According to PET-MAD-S 1.6 (machine-learned potential), NaSnF2Cl [P21/m] has a cell volume per atom of 19.2 Å^3/atom.

According to SevenNet-l3i5 (machine-learned potential), BaCaAg₂TeSF₂ [Imm2, No. 44] has a cell volume per atom of 21.8 Å^3/atom.

At the r²SCAN level, ordered Mg₀.₇₅Zn₀.₂₅Se [I4̄2m, No. 121] shows a cell volume per atom of 25.4 Å^3/atom.

At the r²SCAN level, Cs₃KSc₄Te₈ [Imm2, No. 44] shows a cell volume per atom of 35.5 Å^3/atom.

According to GGA-PBEsol, TaRh₆Pt₅ [Cmmm, No. 65] has a cell volume per atom of 14.4 Å^3/atom.

According to r²SCAN, Sr2UCoO6 [Fm-3m] has a cell volume per atom of 13.7 Å^3/atom.

At the MS-B86bl level, Mg₂HfO₄ [C2/m, No. 12] shows a cell volume per atom of 13.0 Å^3/atom.

At the EAM (force field) level, Pt₂NiCu₅ [R3m, No. 160] shows a cell volume per atom of 12.2 Å^3/atom.

According to r²SCAN+rVV10, Hf₄Zr₂FeAs₂ [Amm2, No. 38] has a cell volume per atom of 18.7 Å^3/atom.

At the MACE-MPA-0 (machine-learned potential) level, Sn₂Ge₃SSe₄ [Cm, No. 8] shows a cell volume per atom of 24.7 Å^3/atom.

At the LAK level, PdInPb [Ima2] shows a cell volume per atom of 24.0 Å^3/atom.

According to PET-OMAD-S (machine-learned potential), Zn₂InMg [P1̄, No. 2] has a cell volume per atom of 18.5 Å^3/atom.

At the r²SCAN+SOC level, HfRhSi [Pnma] shows a cell volume per atom of 15.6 Å^3/atom.

According to r²SCAN, orthorhombic MgGeN2 [Pna21] has a cell volume per atom of 11.7 Å^3/atom.

At the GGA-PBEsol level, Th2Tl2Au2SeS5 [Amm2] shows a cell volume per atom of 25.1 Å^3/atom.

According to PET-OMat-S (machine-learned potential), Cs₂Na₂SeTe [P4mm, No. 99] has a cell volume per atom of 38.2 Å^3/atom.